Calculated properties

## Ge(100)-(2×1) with one OH and one H on each dimer, all OH on the same side of the dimer row, etch step (*Ge)2(*GeH)Ge(OH) + HF(g) + H2O(g) → (*Ge)2(*GeH)GeF + H2O(g) + H2O(g) (HF replacing OH, with H2O as the proton's relay), at a site where one Ge atom starts bonded to O at 1.80, Ge at 2.44, Ge at 2.45, Ge at 2.51 Å, 1.28 nm² cell
transition-state theory on r2SCAN+rVV10 results
remark: this method missed its lab check on barriers; the products lie above the transition state
log10 of the rate constant of crossing the barrier in s⁻¹ (from the adsorbed state, 25 °C): 4.0
log10 of the rate constant of crossing the barrier in s⁻¹ (from the adsorbed state, 250 °C): 7.5
log10 of the rate constant of crossing the barrier in s⁻¹ (from the adsorbed state, 600 °C): 9.3

## clean Si(001)-2×1, reaction SiH3CH3(g) → SiH2CH3* + H* (dissociative adsorption) at the two atoms of one dimer (bare Ge and bare Ge), 2.36 nm² cell
transition-state theory on rev-vdW-DF2//r2SCAN+rVV10 results
remark: r2SCAN+rVV10 missed its lab check on barriers
log10 of the rate constant of crossing the barrier in s⁻¹ (from the adsorbed state, 800 °C): 9.2
log10 of the rate constant of crossing the barrier in s⁻¹ (from the adsorbed state, 1000 °C): 9.6

## clean Si(001)-2×1, with one As atom just under the site, reaction SiH4(g) → SiH3* + H* (dissociative adsorption) at the two atoms of one dimer (bare Si and bare Si), 2.36 nm² cell
transition-state theory on r2SCAN+rVV10 results
remark: this method missed its lab check on barriers
log10 of the rate constant of crossing the barrier in s⁻¹ (from the adsorbed state, 800 °C): 10.8
log10 of the rate constant of crossing the barrier in s⁻¹ (from the adsorbed state, 1000 °C): 11.0

## beta-Si3N4 (0001) surface, 6.0 NH2/nm² + 6.0 NH/nm², reaction N-H* + N-SiH3* → (N)2SiH2* + H2 (later ligand exchange; following N-H* + SiH3(NiPr2) → N-SiH3* + HNiPr2; the grafted Si is bonded to one NH of the surface), slab model with a 1.50 nm² lateral cell
transition-state theory on HSE06-D3(BJ)//r2SCAN+rVV10 results
remark: r2SCAN+rVV10 missed its lab check on barriers
log10 of the rate constant of crossing the barrier in s⁻¹ (100 °C): -16.7
log10 of the rate constant of crossing the barrier in s⁻¹ (200 °C): -10.8
log10 of the rate constant of crossing the barrier in s⁻¹ (300 °C): -6.9
log10 of the rate constant of crossing the barrier in s⁻¹ (400 °C): -4.2

## pristine Si(001)(2×1), reaction SiH3Cl(g) → SiH2Cl* + H* (dissociative adsorption) at facing atoms of two dimer rows (bare Si and bare Si), simulation box cross-sectional area: 2.36 nm2
transition-state theory on rev-vdW-DF2//r2SCAN+rVV10 results
remark: r2SCAN+rVV10 missed its lab check on barriers
log10 of the rate constant of crossing the barrier in s⁻¹ (from the adsorbed state, 800 °C): 11.9
log10 of the rate constant of crossing the barrier in s⁻¹ (from the adsorbed state, 1000 °C): 12.0

## α-cristobalite SiO2(101) with 4.9 single Si-OH groups per nm², reaction O-Ru(C5H5)(CO)2* + H2O → O-Ru(OH)(CO)2* + CpH (co-reactant's ligand exchange; following O-H* + RuCpEt(CO)2 → O-Ru(C5H5)(CO)2* + C2H6; the grafted Ru is bonded to one O of the surface), slab model with a 1.63 nm² lateral cell
transition-state theory on HSE06-D3(BJ)//r2SCAN+rVV10 results
remark: r2SCAN+rVV10 missed its lab check on barriers; the products lie above the transition state
log10 of the rate constant of crossing the barrier in s⁻¹ (from the adsorbed state, 300 °C): -2.8
log10 of the rate constant of crossing the barrier in s⁻¹ (from the adsorbed state, 400 °C): -0.4

## AlN(10-10) passivated with NH2 on Al and H on N, one on each top-layer atom, reaction N-AlMe2* + NH3 + NH3 → N-AlMe(NH2)* + CH4 + NH3 (co-reactant's ligand exchange; following N-H* + AlMe3 → N-AlMe2* + CH4; the grafted Al is bonded to one N and one NH2 of the surface), slab model with a 0.93 nm² lateral cell
transition-state theory on ωB97M-V//r2SCAN+rVV10 results
remark: r2SCAN+rVV10 missed its lab check on barriers; a higher saddle may lie on the way
log10 of the rate constant of crossing the barrier in s⁻¹ (from the adsorbed state, 100 °C): -17.8
log10 of the rate constant of crossing the barrier in s⁻¹ (from the adsorbed state, 200 °C): -11.8
log10 of the rate constant of crossing the barrier in s⁻¹ (from the adsorbed state, 300 °C): -7.8
log10 of the rate constant of crossing the barrier in s⁻¹ (from the adsorbed state, 400 °C): -5.0

## H-covered Si(001) with 2×1 reconstruction, in which the first atom is dimerized with one P atom, reaction H* + H* → H2(g) (recombinative desorption) at neighbouring atoms of two dimers in one row (Si-H and Si-H), no H on P, 2.36 nm² surface cell
transition-state theory on rev-vdW-DF2//r2SCAN+rVV10 results
remark: r2SCAN+rVV10 missed its lab check on barriers
log10 of the rate constant of crossing the barrier in s⁻¹ (400 °C): -1.1
log10 of the rate constant of crossing the barrier in s⁻¹ (600 °C): 2.4
log10 of the rate constant of crossing the barrier in s⁻¹ (800 °C): 4.7
log10 of the rate constant of crossing the barrier in s⁻¹ (1000 °C): 6.2

## otherwise H-covered 4H-SiC(000-1) with bilayer steps, reaction SiCl2(g) → SiCl2* (addition to dangling bonds; the Si atom bridges the two sites) at an atom of a step's edge and the lower terrace's nearest (bare Si and bare C), 2.62 nm² cell
transition-state theory on r2SCAN+rVV10 results
remark: this method missed its lab check on barriers; a barrierless path may exist
log10 of the rate constant of crossing the barrier in s⁻¹ (from the adsorbed state, 1100 °C): 12.4
log10 of the rate constant of crossing the barrier in s⁻¹ (from the adsorbed state, 1350 °C): 12.5
log10 of the rate constant of crossing the barrier in s⁻¹ (from the adsorbed state, 1600 °C): 12.5

## clean Si(001)-2×1, strained by −3.0% in its plane, reaction Sb (second layer) + Si (top layer) → Sb (top layer) + Si (second layer) (direct exchange between the top two layers; the two bonded atoms swap places directly, with no adatom or vacancy to help), 2.22 nm² cell
transition-state theory on HSE06-D3(BJ)//r2SCAN+rVV10 results
remark: not checked against measurements
log10 of the rate constant of crossing the barrier in s⁻¹ (400 °C): 7.6
log10 of the rate constant of crossing the barrier in s⁻¹ (600 °C): 8.9
log10 of the rate constant of crossing the barrier in s⁻¹ (800 °C): 9.7
log10 of the rate constant of crossing the barrier in s⁻¹ (1000 °C): 10.2

## GaAs (110) surface, otherwise clean, reaction AsH2* → AsH* + H* (decomposition of an adsorbed fragment; the group's H moves to a surface As atom that is three or more bonds from its site, and its As atom bonds to a surface As atom that is three or more bonds from its site) at two bonded surface atoms (Ga-AsH2 and As-H), slab model with a 1.35 nm² lateral cell
transition-state theory on HSE06-D3(BJ)//r2SCAN+rVV10 results
remark: r2SCAN+rVV10 missed its lab check on barriers; a lower path may exist
log10 of the rate constant of crossing the barrier in s⁻¹ (400 °C): 0.1
log10 of the rate constant of crossing the barrier in s⁻¹ (550 °C): 2.4
log10 of the rate constant of crossing the barrier in s⁻¹ (700 °C): 4.0

## (100) crystal plane of beta-phase ZrF4, as a surface, ligand transfer F* + Hacac → acac* + HF, which hands acac to a top Zr atom (originally bonded to 6 F), periodic surface cell, 1.54 nm² in area
transition-state theory on r2SCAN+rVV10 results
remark: this method missed its lab check on barriers; the products lie above the transition state
log10 of the rate constant of crossing the barrier in s⁻¹ (from the adsorbed state, 150 °C): 6.4
log10 of the rate constant of crossing the barrier in s⁻¹ (from the adsorbed state, 250 °C): 7.7
log10 of the rate constant of crossing the barrier in s⁻¹ (from the adsorbed state, 350 °C): 8.5